* tetragonal (P42/nmc) ZrO2 with Ti on 6.25% of the cation sites, clamped to the polar phase's (111) plane at +1% biaxial strain, in its own lowest orientation, one quasi-random Zr30Ti2O64 cell: DFT-PBEsol (remark: the same calculation in r2SCAN+rVV10 missed its lab check) ΔE vs. polar Pca21 film 15.9 meV per formula unit
* antipolar orthorhombic Pbca HfO2, clamped to the polar phase's (111) plane at -1% biaxial strain, in its own lowest orientation: DFT-r2SCAN (remark: not checked against measurements) ΔE vs. polar Pca21 film -19.4 meV per formula unit
* Al-doped antipolar orthorhombic Pbca ZrO2 with 6.25% Al on the cation sites and 1.56% charge-compensating O vacancies on the O sites, clamped to the polar phase's (001) plane at -3% biaxial strain, in its own lowest orientation, one quasi-random Zr30Al2O63 cell: r²SCAN+rVV10 (remark: not checked against measurements) ΔE vs. polar Pca21 film -57.1 meV per formula unit
* tetragonal (P42/nmc) ZrO2 with Ba on 3.12% of the cation sites and compensating vacancies on 1.56% of the O sites, clamped to the polar phase's (111) plane at +3% biaxial strain, in its own lowest orientation, one quasi-random Zr31BaO63 cell: HSE06 on r²SCAN+rVV10 geometries (remark: the same calculation in r2SCAN+rVV10 missed its lab check; the tetragonal cell is distorted, and is tetragonal only on average) ΔE vs. polar Pca21 film 4.0 meV per formula unit
* Mg-doped antipolar orthorhombic Pbca ZrO2 with 3.12% Mg on the cation sites and 1.56% charge-compensating O vacancies on the O sites, clamped to the polar phase's (001) plane at -3% biaxial strain, in its own lowest orientation, one quasi-random Zr31MgO63 cell: DFT-r2SCAN (remark: not checked against measurements) ΔE vs. polar Pca21 film -76.5 meV per formula unit
* Pca2₁ ZrO2 with 3.12% Sr on cation sites, compensated by vacancies on 1.56% of O sites, clamped to the polar phase's (111) plane at 0% biaxial strain, in its own lowest orientation, one quasi-random Zr31SrO63 cell: r²SCAN+rVV10 (remark: not checked against measurements) ΔE vs. polar Pca21 film 0.0 meV per formula unit
* Pca2₁ ZrO2 with 6.25% Sc on cation sites, compensated by vacancies on 1.56% of O sites, clamped to the polar phase's (001) plane at -1% biaxial strain, in its own lowest orientation, one quasi-random Zr30Sc2O63 cell: HSE06 on r²SCAN+rVV10 geometries (remark: not checked against measurements) ΔE vs. polar Pca21 film 0.0 meV per formula unit
* antipolar orthorhombic (Pbca) ZrO2 with Ca on 3.12% of the cation sites and compensating vacancies on 1.56% of the O sites, clamped to the polar phase's (001) plane at 0% biaxial strain, in its own lowest orientation, one quasi-random Zr31CaO63 cell: DFT (LDA) (remark: not checked against measurements) ΔE vs. polar Pca21 film -9.9 meV per formula unit
* antipolar orthorhombic (Pbca) HfO2 with Si on 6.25% of the cation sites, clamped to the polar phase's (001) plane at -2% biaxial strain, in its own lowest orientation, one quasi-random Hf30Si2O64 cell: DFT-PBEsol (remark: not checked against measurements) ΔE vs. polar Pca21 film -5.1 meV per formula unit
* tetragonal (P42/nmc) Hf0.5Zr0.5O2 with Gd on 6.25% of the cation sites and compensating vacancies on 1.56% of the O sites, clamped to the polar phase's (001) plane at 0% biaxial strain, in its own lowest orientation, one quasi-random Hf15Zr15Gd2O63 cell: DFT-r2SCAN (remark: the same calculation in r2SCAN+rVV10 missed its lab check) ΔE vs. polar Pca21 film 28.2 meV per formula unit
* Pca2₁ HfO2 with 3.12% Sr on cation sites, compensated by vacancies on 1.56% of O sites, clamped to the polar phase's (111) plane at +3% biaxial strain, in its own lowest orientation, one quasi-random Hf31SrO63 cell: r²SCAN+rVV10 (remark: not checked against measurements) ΔE vs. polar Pca21 film 0.0 meV per formula unit
* Ce-substituted ZrO2 with the tetragonal P42/nmc structure and an Ce cation fraction of 6.25%, clamped to the polar phase's (111) plane at +2% biaxial strain, in its own lowest orientation, one quasi-random Zr30Ce2O64 cell: DFT (LDA) (remark: the same calculation in r2SCAN+rVV10 missed its lab check; the tetragonal cell is distorted, and is tetragonal only on average) ΔE vs. polar Pca21 film -2.3 meV per formula unit
* HfO2 in the tetragonal P42/nmc structure with Ca replacing 3.12% of the cations, charge-balanced by vacancies on 1.56% of the O sites, clamped to the polar phase's (001) plane at -1% biaxial strain, in its own lowest orientation, one quasi-random Hf31CaO63 cell: HSE06 on r²SCAN+rVV10 geometries (remark: the same calculation in r2SCAN+rVV10 missed its lab check) ΔE vs. polar Pca21 film 56.5 meV per formula unit
* tetragonal (P42/nmc) Hf0.5Zr0.5O2 with Sc on 6.25% of the cation sites and compensating vacancies on 1.56% of the O sites, clamped to the polar phase's (111) plane at +2% biaxial strain, in its own lowest orientation, one quasi-random Hf15Zr15Sc2O63 cell: DFT (LDA) (remark: the same calculation in r2SCAN+rVV10 missed its lab check; the tetragonal cell is distorted, and is tetragonal only on average) ΔE vs. polar Pca21 film 7.1 meV per formula unit
* vacancy-compensated Y-doped Hf0.5Zr0.5O2 (monoclinic, P21/c) with 6.25% Y on cation sites and 1.56% vacancies on O sites, clamped to the polar phase's (111) plane at +2% biaxial strain, in its own lowest orientation, one quasi-random Hf15Zr15Y2O63 cell: DFT-r2SCAN (remark: not checked against measurements) ΔE vs. polar Pca21 film -4.0 meV per formula unit
* monoclinic (P21/c) ZrO2 with Si on 6.25% of the cation sites, clamped to the polar phase's (001) plane at -1% biaxial strain, in its own lowest orientation, one quasi-random Zr30Si2O64 cell: r²SCAN+rVV10 (remark: not checked against measurements; the monoclinic phase is strongly distorted) ΔE vs. polar Pca21 film -15.9 meV per formula unit
* Sc-doped antipolar orthorhombic Pbca HfO2 with 6.25% Sc on the cation sites and 1.56% charge-compensating O vacancies on the O sites, clamped to the polar phase's (001) plane at -3% biaxial strain, in its own lowest orientation, one quasi-random Hf30Sc2O63 cell: DFT-r2SCAN (remark: not checked against measurements) ΔE vs. polar Pca21 film -85.6 meV per formula unit
* o-Hf0.5Zr0.5O2 (Pbcn), clamped to the polar phase's (001) plane at -1% biaxial strain, in its own lowest orientation, one quasi-random Hf16Zr16O64 cell: DFT-r2SCAN (remark: not checked against measurements) ΔE vs. polar Pca21 film 38.8 meV per formula unit
* antipolar orthorhombic (Pbca) Hf0.5Zr0.5O2 with Ge on 6.25% of the cation sites, clamped to the polar phase's (001) plane at +1% biaxial strain, in its own lowest orientation, one quasi-random Hf15Zr15Ge2O64 cell: DFT-r2SCAN (remark: not checked against measurements) ΔE vs. polar Pca21 film 34.7 meV per formula unit
* Al-doped antipolar orthorhombic Pbca Hf0.5Zr0.5O2 with 6.25% Al on the cation sites and 1.56% charge-compensating O vacancies on the O sites, clamped to the polar phase's (111) plane at -2% biaxial strain, in its own lowest orientation, one quasi-random Hf15Zr15Al2O63 cell: r²SCAN+rVV10 (remark: not checked against measurements; the polar phase is strongly distorted) ΔE vs. polar Pca21 film 6.4 meV per formula unit
* HfO2 in the tetragonal P42/nmc structure with Mg replacing 3.12% of the cations, charge-balanced by vacancies on 1.56% of the O sites, clamped to the polar phase's (111) plane at -2% biaxial strain, in its own lowest orientation, one quasi-random Hf31MgO63 cell: DFT-PBEsol (remark: the same calculation in r2SCAN+rVV10 missed its lab check; the tetragonal cell is distorted, and is tetragonal only on average) ΔE vs. polar Pca21 film 33.7 meV per formula unit
* Hf0.5Zr0.5O2 in the tetragonal P42/nmc structure with Mg replacing 3.12% of the cations, charge-balanced by vacancies on 1.56% of the O sites, clamped to the polar phase's (111) plane at +1% biaxial strain, in its own lowest orientation, one quasi-random Zr16Hf15MgO63 cell: DFT (LDA) (remark: the same calculation in r2SCAN+rVV10 missed its lab check; the tetragonal cell is distorted, and is tetragonal only on average) ΔE vs. polar Pca21 film 20.0 meV per formula unit
* antipolar orthorhombic (Pbca) HfO2 with Ce on 6.25% of the cation sites, clamped to the polar phase's (111) plane at -1% biaxial strain, in its own lowest orientation, one quasi-random Hf30Ce2O64 cell: DFT-r2SCAN (remark: not checked against measurements) ΔE vs. polar Pca21 film -12.1 meV per formula unit
* Pca2₁ ZrO2 with 6.25% Y on cation sites, compensated by vacancies on 1.56% of O sites, clamped to the polar phase's (111) plane at -1% biaxial strain, in its own lowest orientation, one quasi-random Zr30Y2O63 cell: DFT-PBEsol (remark: not checked against measurements) ΔE vs. polar Pca21 film -0.2 meV per formula unit
* non-polar orthorhombic HfO2 (space group Pbcn) doped with 6.25 cat.% Ti, clamped to the polar phase's (001) plane at -3% biaxial strain, in its own lowest orientation, one quasi-random Hf30Ti2O64 cell: DFT (LDA) (remark: not checked against measurements) ΔE vs. polar Pca21 film 31.4 meV per formula unit
* polar orthorhombic (Pca21) Hf0.5Zr0.5O2 with Ce on 6.25% of the cation sites, clamped to the polar phase's (001) plane at 0% biaxial strain, in its own lowest orientation, one quasi-random Hf15Zr15Ce2O64 cell: HSE06 on r²SCAN+rVV10 geometries (remark: not checked against measurements) ΔE vs. polar Pca21 film 0.0 meV per formula unit
* tetragonal (P42/nmc) ZrO2, clamped to the polar phase's (111) plane at +1% biaxial strain, in its own lowest orientation: DFT (LDA) (remark: the same calculation in r2SCAN+rVV10 missed its lab check) ΔE vs. polar Pca21 film 13.7 meV per formula unit
* vacancy-compensated La-doped Hf0.5Zr0.5O2 (monoclinic, P21/c) with 6.25% La on cation sites and 1.56% vacancies on O sites, clamped to the polar phase's (001) plane at +2% biaxial strain, in its own lowest orientation, one quasi-random Hf15Zr15La2O63 cell: DFT (LDA) (remark: not checked against measurements) ΔE vs. polar Pca21 film -42.0 meV per formula unit
* polar orthorhombic (Pca21) ZrO2 with Ge on 6.25% of the cation sites, clamped to the polar phase's (001) plane at 0% biaxial strain, in its own lowest orientation, one quasi-random Zr30Ge2O64 cell: DFT-r2SCAN (remark: not checked against measurements) ΔE vs. polar Pca21 film 0.0 meV per formula unit